DFT results

* Ca2Mg3Ga (R-3m), Sn substituting for Ga, 1 in 4: DFT (PBEsol) average DOS within approximately ±0.4 eV of the Fermi level 0.617 states/eV per atom
* SiO₂ (P2₁2₁2₁), Zn substitutional on Si (Zn_Si) (site 2 of 2), 1-in-8 replacement: hybrid DFT (HSE06) calculated maximum gap around the Fermi energy 4.718 eV, calculated E_LUMO − E_HOMO 1.566 eV, total spin magnetic moment of the cell 2 Bohr magnetons, max. atomic spin moment m_s 0.717 Bohr magnetons [lab value: undoped SiO2 (amorphous, fused silica): band gap 9.0 eV (298 K)]
* AgW₆ (R3̄): DFT (PBEsol) (remark: without LO-TO splitting) highest phonon wavenumber at q = 0 (without LO–TO splitting) 197 1/cm
* VMoF6 (R-3), (10-10) surface, 4.5 Å film: hybrid DFT (HSE06) net magnetization 0.62 μB per atom
* Pt₉Mg₂Sb (P4/mmm), Li substitutional on Mg (Li_Mg), 1-in-8 replacement: hybrid DFT (HSE06) average DOS within approximately ±0.4 eV of the Fermi level 0.479 states/eV per atom
* Bi₅HfLa₃ (P6₃/mcm): DFT (PBEsol) average DOS within approximately ±0.4 eV of the Fermi level 0.395 states/eV per atom
* CrB-type YGe(110), 7.9 Å thick: DFT (PBEsol) electron work function 2.45 eV
* SrH₄N₂(001) (I4₁/amd), 8.2 Å thick: DFT (PBEsol) VBM depth below vacuum 3.86 eV
* MnCu3Al4 (P4/mmm), neutral Cu vacancy (next to 8 Al, 5 Cu and 1 Mn), 32-atom cell, from the pure elements: MACE-MPA-0 (machine-learned potential) ΔE_f 0.29 eV
* CuInS2 (Pna21), (010) surface, 11.6 Å film: r2SCAN+D3(BJ) calculated minimum direct band gap 0.881 eV [lab value: bulk CuInS2 (I-42d): band gap 1.56 eV]
* Ag4Al3 (Immm): EAM (force field) (remark: doubtful: it relaxed to a cell whose proportions differ from the given one's by over 8%) average volume per atom 16.7 Å³/atom
* Ni₂Co₃Ir(112̄0) (P3m1), 3.8 Å thick: HISS electron work function 4.40 eV
* Al₃ZnBa (I4mm): DFT (r2SCAN) lattice parameter along the a axis 4.449 Å, lattice parameter c 11.48 Å
* GaBa₂Si₃ (Fmmm), neutral Ga interstitial (Gaᵢ), 24-atom cell, chemical potentials of the pure elements: DFT (PBEsol) ΔE_f 3.42 eV
* Ti4MoBi (C2/m): DFT (LDA) calculated band gap E_g 0.00 eV
* Al₃CuMo₂ (P6₃/mmc): revTPSS (remark: doubtful: it includes the strain energy of another functional's geometry) formation energy -0.20 eV per atom